DFT results

We ran r2SCAN+rVV10 on trigonal Sn2SiSSe5 (#156) and found that its bulk modulus is 35 GPa.